Computed values

According to r²SCAN, Mg<sub>2</sub>OS (Pmmn, no. 59) has a Mg phonon band center of 284 cm-1, an O phonon band center of 451 cm-1 and a S phonon band center of 229 cm-1.

At the HSE06 + spin-orbit coupling level, holes in NaMgH3 (Pnma) shows a thermopower S with 1e+18 carriers/cm³ at 600 K of 640 uV/K, a thermopower S with 1e+19 carriers/cm³ at 600 K of 443 uV/K, a thermopower S with 1e+20 carriers/cm³ at 600 K of 257 uV/K and a thermopower S with 1e+21 carriers/cm³ at 600 K of 134 uV/K.

At the r2SCAN + spin-orbit coupling level, conduction-band electrons in Y<sub>3</sub>TaO<sub>7</sub> (P-1, no. 2) shows a thermopower S with 1e+18 carriers/cm³ at 300 K of -648 uV/K, a thermopower S with 1e+19 carriers/cm³ at 300 K of -450 uV/K, a thermopower S with 1e+20 carriers/cm³ at 300 K of -252 uV/K and a thermopower S with 1e+21 carriers/cm³ at 300 K of -76 uV/K.

At the r²SCAN level, monoclinic hafnium oxide (P2<sub>1</sub>/c, no. 14) (at 300 K) shows a lattice thermal conductivity of 12 W/(m·K), a k<sub>L</sub> (no isotope scattering) of 12 W/(m·K), a lattice thermal conductivity including grain-boundary scattering (100 nm grains) of 8.3 W/(m·K), a lattice thermal diffusivity of 4.5 mm²/s, a heat capacity at constant volume (C<sub>v</sub>) of 2.72 MJ/(m³ K) and a heat-capacity-weighted phonon–phonon linewidth in per cent of frequency of 1.4. In the lab, HfO2 (P21/c) shows a thermal conductivity of 1.67 W/(m K) (monoclinic, 311 K).

According to r2SCAN+rVV10, ordered Zr<sub>0.5</sub>Ti<sub>0.5</sub>S<sub>3</sub> (Pm, no. 6) (at 600 K) has a median velocity of phonons carrying heat along the best-conducting direction of 2.7 km/s and a median τ<sub>ph</sub> (heat carriers, highest-κ direction) of 4.2 ps.

At the r²SCAN level, CaSnRuO<sub>6</sub> (P-31c, no. 163) (at 300 K) (remark: metallic, and in good metals electrons carry most of the heat; the lattice part leaves out scattering by electrons, so may be too high) shows a single-grain lattice thermal conductivity κ<sub>l</sub> (a axis, 100 nm grain) of 3.7 W/(m·K), an intragrain lattice thermal conductivity along b for a grain size of 100 nm of 3.7 W/(m·K) and a phonon thermal conductivity in the c direction inside one 100 nm grain of 2.1 W/(m·K).

At the HSE06 + spin-orbit coupling level, holes in the valence band of Ba<sub>3</sub>Se<sub>2</sub>S (P-3m1, no. 164) shows a thermopower S with 1e+18 carriers/cm³ at 600 K of 656 uV/K, a thermopower S with 1e+19 carriers/cm³ at 600 K of 459 uV/K, a thermopower S with 1e+20 carriers/cm³ at 600 K of 271 uV/K and a thermopower S with 1e+21 carriers/cm³ at 600 K of 126 uV/K.

According to r²SCAN, Sr<sub>3</sub>(BO<sub>3</sub>)P (P6<sub>3</sub>/mmc, no. 194) has a phonon contribution to the Helmholtz free energy (T = 50 K) of 66 meV per atom, a phonon contribution to the Helmholtz free energy (T = 100 K) of 63 meV per atom, a phonon contribution to the Helmholtz free energy (T = 200 K) of 50 meV per atom, a phonon contribution to the Helmholtz free energy (T = 298 K) of 28 meV per atom, a phonon contribution to the Helmholtz free energy (T = 600 K) of -76 meV per atom and a phonon contribution to the Helmholtz free energy (T = 1000 K) of -268 meV per atom.

According to r²SCAN, AgAlGeS4 (I-4) (remark: signs depend on the cell's orientation) has an electronic term of the EO tensor element r<sub>41</sub> of 2.19 pm/V, an electronic term of the EO tensor element r<sub>63</sub> of 2.20 pm/V, an electronic term of the EO tensor element r<sub>13</sub> of -0.30 pm/V and an electronic term of the EO tensor element r<sub>51</sub> of -0.30 pm/V.

At the r²SCAN level, Ba<sub>2</sub>(TeO<sub>2</sub>)(TeO<sub>3</sub>) (Pm, no. 6) (remark: without LO-TO splitting) shows a highest optical phonon frequency at Γ of 736 cm-1.

According to HSE06 + spin-orbit coupling, holes in the valence band of m-lanthanum niobate has a thermopower S with 1e+18 carriers/cm³ at 300 K of 680 uV/K, a thermopower S with 1e+19 carriers/cm³ at 300 K of 482 uV/K, a thermopower S with 1e+20 carriers/cm³ at 300 K of 287 uV/K and a thermopower S with 1e+21 carriers/cm³ at 300 K of 112 uV/K.

At the r2SCAN+U+rVV10 level, ferrous chloride (C2/m, no. 12) shows a computed bandgap of 2.58 eV.

At the r2SCAN+rVV10 level, Al<sub>2</sub>TeS<sub>2</sub> (I4<sub>1</sub>md, no. 109) (at 300 K) shows a single-grain lattice thermal conductivity κ<sub>l</sub> (a axis, 100 nm grain) of 2.5 W/(m·K), an intragrain lattice thermal conductivity along b for a grain size of 100 nm of 2.5 W/(m·K) and a phonon thermal conductivity in the c direction inside one 100 nm grain of 2.6 W/(m·K).

At the r²SCAN level, SrGaS<sub>3</sub> (P-1, no. 2) (at 300 K) shows a single-grain lattice thermal conductivity κ<sub>l</sub> (a axis, 100 nm grain) of 1.1 W/(m·K), an intragrain lattice thermal conductivity along b for a grain size of 100 nm of 1.6 W/(m·K) and a phonon thermal conductivity in the c direction inside one 100 nm grain of 1.6 W/(m·K).

According to r²SCAN, ordered Mg<sub>0.5</sub>Cd<sub>0.25</sub>Zn<sub>0.25</sub>S (I-42m, no. 121) (at 300 K) has a single-grain lattice thermal conductivity κ<sub>l</sub> (a axis, 100 nm grain) of 5.4 W/(m·K), an intragrain lattice thermal conductivity along b for a grain size of 100 nm of 5.4 W/(m·K) and a phonon thermal conductivity in the c direction inside one 100 nm grain of 3.0 W/(m·K).

According to r²SCAN, Ba<sub>5</sub>Ru<sub>2</sub>O<sub>9</sub>(O<sub>2</sub>) (C2/c, no. 15) has a phonon cut-off frequency ν<sub>max</sub> of 872 cm-1, an average phonon wavenumber of 280 cm-1, an equivalent Debye temperature for the first phonon frequency moment of 537 K, a largest phonon band gap of 132 cm-1, a phonon zero-point energy E<sub>ZP</sub> of 52.1 meV per atom and a constant-volume specific heat (Cv, 298 K) of 0.350 J/(g K).

At the PBEsol + spin-orbit coupling level, TiTaC<sub>2</sub> (P4/mmm, no. 123) shows a TCR at 300 K of 0.47 % per K, a resistivity ρ at T = 77 K of 1.1 μΩ cm, a 8 nm wire resistivity at 300 K along the best of three axes of 18 μΩ cm, a current-weighted MFP at 300 K of 7.1 nm, a Drude lifetime τ<sub>D</sub> at T = 300 K of 9.2 fs and a Wiedemann–Franz electronic thermal conductivity at 300 K of 53 W/(m·K).

According to r2SCAN+U, Mg<sub>30</sub>ZnFeO<sub>32</sub> (P4/mmm, no. 123) has a constant-volume specific heat (Cv, 298 K) of 0.868 J/(g K).

At the r2SCAN + spin-orbit coupling level, holes in the valence band of BaZnAs<sub>2</sub>O<sub>7</sub> (P2<sub>1</sub>/c, no. 14) (remark: The holes are so heavy that they may hop rather than move in bands, which the calculation assumes) shows a thermopower S with 1e+18 carriers/cm³ at 300 K of 734 uV/K, a thermopower S with 1e+19 carriers/cm³ at 300 K of 535 uV/K, a thermopower S with 1e+20 carriers/cm³ at 300 K of 337 uV/K and a thermopower S with 1e+21 carriers/cm³ at 300 K of 144 uV/K.

At the r²SCAN level, KYGeS4 (P21) shows a NLO coefficient d<sub>powder</sub> of 4.08 pm/V, a d<sub>max</sub> for E(2ω) ∥ E(ω) of 9.66 pm/V and a Miller's delta of 0.092 pm/V.

According to r2SCAN + spin-orbit coupling, BiZnO<sub>3</sub> (R3, no. 146) (remark: The undoped crystal's own electrons and holes change the coefficient by 10 μV/K or more up to 10¹⁸ per cm³ at 600 K and up to 10¹⁹ at 900 K, and the second set's often at heavier doping and lower temperature too. Those values, of which some even have their sign reversed, hang on the gap, and on giving electrons and holes the same relaxation time. r2SCAN usually makes a gap too narrow. HSE06 gives these bands a gap of 1.46 eV) has an intrinsic carrier concentration n<sub>i</sub> at T = 600 K of 1.3e+17 cm^-3 and an intrinsic carrier concentration n<sub>i</sub> at T = 900 K of 3.3e+18 cm^-3.

According to r2SCAN+U, BaMoSbO<sub>6</sub> (P312, no. 149) (at 600 K) has a lattice contribution to the thermal conductivity parallel to a of 2.3 W/(m·K), a phonon thermal conductivity along b of 2.3 W/(m·K) and a lattice thermal conductivity κ<sub>l</sub> in the c direction of 1.1 W/(m·K).

At the r²SCAN level, SrPdIn (Pnma, no. 62) shows a Drude plasma energy of 3.8 eV, an rms Fermi velocity of 0.55 ×10⁶ m/s, a spin-summed Fermi-level DOS of 0.46 per eV per atom, an electron-phonon coupling strength of 0.30, an electron-phonon coupling parameter for transport of 0.31 and a median phonon energy weighted by α_tr²F(ω)/ω of 10 meV.

According to r²SCAN, Cu<sub>3</sub>In<sub>2</sub>(PO<sub>4</sub>)<sub>4</sub> (P2<sub>1</sub>/c, no. 14) has an rms atomic displacement of copper per Cartesian direction at 0 K of 0.043 Å, an rms atomic displacement of indium per Cartesian direction at 0 K of 0.034 Å, an rms atomic displacement of phosphorus per Cartesian direction at 0 K of 0.040 Å and an rms atomic displacement of oxygen per Cartesian direction at 0 K of 0.057 Å.